DFT results

Ge(100)-(2×1), with one SH and one H on each dimer, and every SH on the same side of the row, etch step (*Ge)2(*GeH)Ge(SH) + HBr(g) → (*Ge)2GeBr(SH) + *GeH2 (HBr breaking the Ge-Ge dimer bond), at a site where one Ge atom starts bonded to S at 2.26, Ge at 2.45, Ge at 2.46, Ge at 2.50 Å, 1.28 nm² cell | transition-state theory on rev-vdW-DF2//r2SCAN+rVV10 (remark: r2SCAN+rVV10 missed its lab check on barriers; a lower path may exist) | log10 of the gas-surface reaction rate per open site in s⁻¹ at 1 Torr and 25 °C, gas phase as the initial state -10.3 | log10 of the gas-surface reaction rate per open site in s⁻¹ at 1 Torr and 250 °C, gas phase as the initial state -4.7 | log10 of the gas-surface reaction rate per open site in s⁻¹ at 1 Torr and 600 °C, gas phase as the initial state -1.5 | log10 k_ads→TS (s⁻¹) at 25 °C, adsorbed state as reactant -5.5 | log10 k_ads→TS (s⁻¹) at 250 °C, adsorbed state as reactant 2.4 | log10 k_ads→TS (s⁻¹) at 600 °C, adsorbed state as reactant 6.7
amorphous SiO2 with a surface OH concentration of 4.1 × 10¹⁴ cm⁻², etch step (*O)3SiF + Cl2(g) → (*O)2SiClF + *OCl (Cl2 breaking the Si-O back bond), site: Si, initial bonds: F 1.59 Å, O 1.60 Å, O 1.63 Å, O 1.63 Å, bond broken: 1.63 Å, cell area: 1.45 nm² | transition-state theory on HSE06-D3(BJ)//r2SCAN+rVV10 (remark: r2SCAN+rVV10 missed its lab check on barriers; a lower path may exist; a spin crossing wasn't calculated; its electronic state is in doubt; one patch of a glass that a learned potential made; one site of one small amorphous model; the reference surface relaxed to a lower form; the surface is metastable, as it has a lower form) | log10 of the elementary-step rate per free surface site in s⁻¹ from the gas at p = 1 Torr and T = 25 °C -47.5 | log10 of the elementary-step rate per free surface site in s⁻¹ from the gas at p = 1 Torr and T = 250 °C -25.8 | log10 of the elementary-step rate per free surface site in s⁻¹ from the gas at p = 1 Torr and T = 600 °C -14.1 | log10 of the elementary-step rate constant in s⁻¹ from the adsorbed state at T = 25 °C -44.5 | log10 of the elementary-step rate constant in s⁻¹ from the adsorbed state at T = 250 °C -19.9 | log10 of the elementary-step rate constant in s⁻¹ from the adsorbed state at T = 600 °C -6.8
amorphous Si2N2O with NH2, OH and NH surface densities of 1.7, 3.4 and 3.4 nm⁻², respectively, etch step (*O)Si(OH)3 + H2O(g) → *OH + Si(OH)4(g) (H2O breaking the last Si-O back bond, with a neighbouring group of the surface as the proton's relay; once the site has reacted with 2 H2O), surface Si with pre-reaction bonds to O of 1.62, 1.62, 1.63 and 1.63 Å, of which the 1.62 Å one breaks, lateral cell area 1.18 nm² | transition-state theory on rev-vdW-DF2//r2SCAN+rVV10 (remark: r2SCAN+rVV10 missed its lab check on barriers; its edge-sharing tetrahedra may be unusually reactive; one patch of a glass that a learned potential made; one site of one small amorphous model; the products lie above the transition state; the surface is metastable, as it has a lower form) | log10 of the elementary-step rate per free surface site in s⁻¹ from the gas at p = 1 Torr and T = 25 °C -12.0 | log10 of the elementary-step rate per free surface site in s⁻¹ from the gas at p = 1 Torr and T = 250 °C -5.9 | log10 of the elementary-step rate per free surface site in s⁻¹ from the gas at p = 1 Torr and T = 600 °C -2.6 | log10 of the elementary-step rate constant in s⁻¹ from the adsorbed state at T = 25 °C -8.4 | log10 of the elementary-step rate constant in s⁻¹ from the adsorbed state at T = 250 °C 0.5 | log10 of the elementary-step rate constant in s⁻¹ from the adsorbed state at T = 600 °C 5.2
bare (001) surface of monoclinic WO3, etch step CH2F2(g) → CH2F (on 1 O) + F (on 1 W) (CH2F2 breaking its C-F bond), simulation cell with a 1.08 nm² cross-section parallel to the surface | transition-state theory on rev-vdW-DF2//r2SCAN+rVV10 (remark: not checked against measurements) | log10 of the gas-surface reaction rate per open site in s⁻¹ at 1 Torr and 25 °C, gas phase as the initial state -14.6 | log10 of the gas-surface reaction rate per open site in s⁻¹ at 1 Torr and 250 °C, gas phase as the initial state -8.0 | log10 of the gas-surface reaction rate per open site in s⁻¹ at 1 Torr and 600 °C, gas phase as the initial state -4.3 | log10 k_ads→TS (s⁻¹) at 25 °C, adsorbed state as reactant -10.4 | log10 k_ads→TS (s⁻¹) at 250 °C, adsorbed state as reactant -0.9 | log10 k_ads→TS (s⁻¹) at 600 °C, adsorbed state as reactant 4.1
clean Ge(001)-2×1, reaction SiH3CH3(g) → SiH2CH3* + H* (dissociative adsorption; SiH2CH3 goes to the P atom and H to the Ge atom) at the two atoms of one dimer (bare Ge and bare P), 2.56 nm² cell | transition-state theory on RPBE//r2SCAN+rVV10 (remark: r2SCAN+rVV10 missed its lab check on barriers) | common logarithm of the barrier-crossing frequency per free site, in s⁻¹, from the gas at 1 Torr and 300 °C -4.0 | common logarithm of the barrier-crossing frequency per free site, in s⁻¹, from the gas at 1 Torr and 400 °C -3.2 | common logarithm of the barrier-crossing frequency per free site, in s⁻¹, from the gas at 1 Torr and 500 °C -2.6
clean Si0.5Ge0.5(001)-(2×1) surface, pseudomorphically strained to Si (−2.0% strain), reaction SiH3CH3(g) → SiH2CH3* + H* (dissociative adsorption; SiH2CH3 goes to the Ge atom and H to the Si atom) at the two atoms of one dimer (bare Si and bare Ge), cell cross-section 2.36 nm² parallel to the surface | transition-state theory on HSE06-D3(BJ)//r2SCAN+rVV10 (remark: r2SCAN+rVV10 missed its lab check on barriers; one random arrangement of the alloy) | common logarithm of the barrier-crossing frequency per free site, in s⁻¹, from the gas at 1 Torr and 400 °C 3.8 | common logarithm of the barrier-crossing frequency per free site, in s⁻¹, from the gas at 1 Torr and 600 °C 3.5 | common logarithm of the barrier-crossing frequency per free site, in s⁻¹, from the gas at 1 Torr and 800 °C 3.3 | common logarithm of the barrier-crossing frequency per free site, in s⁻¹, from the gas at 1 Torr and 1000 °C 3.3 | log10 k_ads→TS (k in s⁻¹) at 400 °C 9.1 | log10 k_ads→TS (k in s⁻¹) at 600 °C 10.0
amorphous InGaZnO4 with 6.9 OH per nm², reaction O-Hf(C5H5)(NMe2)2* + H2O → O-Hf(C5H5)(NMe2)(OH)* + HNMe2 (co-reactant's ligand exchange; following O-H* + HfCp(NMe2)3 → O-Hf(C5H5)(NMe2)2* + HNMe2; the grafted Hf is bonded to two O of the surface), 1.16 nm² cell | transition-state theory on r2SCAN+rVV10 (remark: this method missed its lab check on barriers; a higher saddle may lie on the way; a lower path may exist; one patch of a glass that a learned potential made; the products lie above the transition state; the saddle may be that of another motion) | common logarithm of the barrier-crossing frequency per free site, in s⁻¹, from the gas at 1 Torr and 200 °C 5.1 | common logarithm of the barrier-crossing frequency per free site, in s⁻¹, from the gas at 1 Torr and 300 °C 4.8 | common logarithm of the barrier-crossing frequency per free site, in s⁻¹, from the gas at 1 Torr and 400 °C 4.6 | log10 k_ads→TS (k in s⁻¹) at 100 °C 4.2 | log10 k_ads→TS (k in s⁻¹) at 200 °C 6.3 | log10 k_ads→TS (k in s⁻¹) at 300 °C 7.6
chlorinated α-Al2O3(0001) (5.1 nm⁻² terminal Cl, 5.1 nm⁻² bridging OH), reaction O-H* + ZrCl4 → O-ZrCl3* + HCl (first ligand exchange), calculated in a cell of 1.37 square nanometers | transition-state theory on r2SCAN+rVV10 (remark: this method missed its lab check on barriers) | common logarithm of the reaction rate in s⁻¹ per open site under 1 Torr of reactant gas at 100 °C -20.5 | common logarithm of the reaction rate in s⁻¹ per open site under 1 Torr of reactant gas at 200 °C -16.1 | common logarithm of the reaction rate in s⁻¹ per open site under 1 Torr of reactant gas at 300 °C -13.2 | common logarithm of the reaction rate in s⁻¹ per open site under 1 Torr of reactant gas at 400 °C -11.1 | log10 surface reaction rate constant (s⁻¹, from the adsorbed state, 100 °C) -13.0 | log10 surface reaction rate constant (s⁻¹, from the adsorbed state, 200 °C) -7.7
unpassivated clean GaAs(110) surface, reaction Sb(CH3)3(g) → Sb(CH3)2* + CH3* (dissociative adsorption; Sb(CH3)2 goes to the As atom and CH3 to the Ga atom) at two bonded surface atoms (bare Ga and bare As), cell cross-section 1.35 nm² parallel to the surface | transition-state theory on RPBE//r2SCAN+rVV10 (remark: r2SCAN+rVV10 missed its lab check on barriers; a higher saddle may lie on the way) | common logarithm of the barrier-crossing frequency per free site, in s⁻¹, from the gas at 1 Torr and 400 °C -12.0 | common logarithm of the barrier-crossing frequency per free site, in s⁻¹, from the gas at 1 Torr and 550 °C -9.7 | common logarithm of the barrier-crossing frequency per free site, in s⁻¹, from the gas at 1 Torr and 700 °C -8.0
H/GaN(0001), with the reaction site excluded from the H coverage, reaction NH3(g) + C2H5* → NH2* + C2H6(g) (exchange with a surface group; the molecule's H atom bonds to the surface group's C atom, and the rest of the molecule stays on the surface) at a surface Ga atom, 0.75 ML H coverage, H on an adjacent Ga, 1.05 nm² surface cell | transition-state theory on ωB97M-V//r2SCAN+rVV10 (remark: not checked against measurements; the barrier may be largely the molecule's release from another site) | common logarithm of the barrier-crossing frequency per free site, in s⁻¹, from the gas at 1 Torr and 700 °C 3.2 | common logarithm of the barrier-crossing frequency per free site, in s⁻¹, from the gas at 1 Torr and 900 °C 3.1 | common logarithm of the barrier-crossing frequency per free site, in s⁻¹, from the gas at 1 Torr and 1100 °C 3.0 | log10 k_ads→TS (k in s⁻¹) at 700 °C 4.2 | log10 k_ads→TS (k in s⁻¹) at 900 °C 5.6 | log10 k_ads→TS (k in s⁻¹) at 1100 °C 6.7
hydroxylated β-Ga2O3(010), with 5.8 terminal OH and 5.8 bridging OH per nm², reaction OH* + H2S → SH* + H2O (surface group's replacement), 1.37 nm² cell | transition-state theory on RPBE//r2SCAN+rVV10 (remark: not checked against measurements; the barrier may be largely the molecule's release from another site) | common logarithm of the barrier-crossing frequency per free site, in s⁻¹, from the gas at 1 Torr and 100 °C -4.6 | common logarithm of the barrier-crossing frequency per free site, in s⁻¹, from the gas at 1 Torr and 200 °C -3.2 | common logarithm of the barrier-crossing frequency per free site, in s⁻¹, from the gas at 1 Torr and 300 °C -2.3 | common logarithm of the barrier-crossing frequency per free site, in s⁻¹, from the gas at 1 Torr and 400 °C -1.7
(111)-oriented nickel with a clean surface, etch step CH3F(g) → CH3 (on 3 Ni) + F (on 3 Ni) (CH3F breaking its C-F bond), simulation cell with a 0.83 nm² cross-section parallel to the surface | transition-state theory on rev-vdW-DF2//r2SCAN+rVV10 (remark: not checked against measurements) | log10 of the gas-surface reaction rate per open site in s⁻¹ at 1 Torr and 25 °C, gas phase as the initial state -12.7 | log10 of the gas-surface reaction rate per open site in s⁻¹ at 1 Torr and 250 °C, gas phase as the initial state -5.6 | log10 of the gas-surface reaction rate per open site in s⁻¹ at 1 Torr and 600 °C, gas phase as the initial state -1.5 | log10 k_ads→TS (s⁻¹) at 25 °C, adsorbed state as reactant -4.9 | log10 k_ads→TS (s⁻¹) at 250 °C, adsorbed state as reactant 3.0
adsorbate-free rutile-type SnO2(110), ligand transfer O* + CF4 → O-CF3* + F*, which hands F to a top Sn atom (originally bonded to 5 O), simulation cell with a 1.29 nm² cross-section parallel to the surface | transition-state theory on r2SCAN+rVV10 (remark: not checked against measurements; sensitive to the slab's thickness) | log10 of the gas-surface reaction rate per open site in s⁻¹ at 1 Torr and 150 °C, gas phase as the initial state -14.6 | log10 of the gas-surface reaction rate per open site in s⁻¹ at 1 Torr and 250 °C, gas phase as the initial state -11.4 | log10 of the gas-surface reaction rate per open site in s⁻¹ at 1 Torr and 350 °C, gas phase as the initial state -9.1 | log10 k_ads→TS (s⁻¹) at 150 °C, adsorbed state as reactant -9.4 | log10 k_ads→TS (s⁻¹) at 250 °C, adsorbed state as reactant -5.3 | log10 k_ads→TS (s⁻¹) at 350 °C, adsorbed state as reactant -2.5
otherwise uncovered GaP(110), reaction H2(g) + CH3* → H* + CH4(g) (exchange with a surface group; the molecule's H atom bonds to the surface group's C atom, and the rest of the molecule stays on the surface) at a surface Ga atom, one P neighbour carrying H, 1.25 nm² slab cell | transition-state theory on HSE06-D3(BJ)//r2SCAN+rVV10 (remark: not checked against measurements) | common logarithm of the reaction rate in s⁻¹ per open site under 1 Torr of reactant gas at 400 °C -6.2 | common logarithm of the reaction rate in s⁻¹ per open site under 1 Torr of reactant gas at 550 °C -4.6 | common logarithm of the reaction rate in s⁻¹ per open site under 1 Torr of reactant gas at 700 °C -3.4
a-HfF4, ligand transfer F* + Ga(CH3)3 → CH3* + GaF(CH3)2, which hands CH3 to a top Hf atom (originally bonded to 6 F), simulation cell with a 1.39 nm² cross-section parallel to the surface | transition-state theory on RPBE//r2SCAN+rVV10 (remark: r2SCAN+rVV10 missed its lab check on barriers; a higher saddle may lie on the way; one site of one small amorphous model; the products lie above the transition state) | log10 of the gas-surface reaction rate per open site in s⁻¹ at 1 Torr and 250 °C, gas phase as the initial state -4.4 | log10 of the gas-surface reaction rate per open site in s⁻¹ at 1 Torr and 350 °C, gas phase as the initial state -3.8
Si(100)-(2×1), with one Cl on each dimer atom, etch step (*Si)2(*SiCl)SiCl + HCl(g) → (*Si)(*SiCl)SiCl2 + *SiH (HCl breaking the Si-Si back bond; doped with As; As in place of a subsurface Si, two bonds from the site), 1.18 nm² cell | transition-state theory on HSE06-D3(BJ)//r2SCAN+rVV10 (remark: r2SCAN+rVV10 missed its lab check on barriers; a lower path may exist; a state is metallic, and so sensitive to the k-mesh; for very heavy doping, and the dopant's effect is uncertain by about 0.1 eV; its electronic state is in doubt; other bonds change too) | log10 of the elementary-step rate per free surface site in s⁻¹ from the gas at p = 1 Torr and T = 25 °C -23.5 | log10 of the elementary-step rate per free surface site in s⁻¹ from the gas at p = 1 Torr and T = 250 °C -12.2 | log10 of the elementary-step rate per free surface site in s⁻¹ from the gas at p = 1 Torr and T = 600 °C -6.1 | log10 of the elementary-step rate constant in s⁻¹ from the adsorbed state at T = 25 °C -17.8 | log10 of the elementary-step rate constant in s⁻¹ from the adsorbed state at T = 250 °C -5.7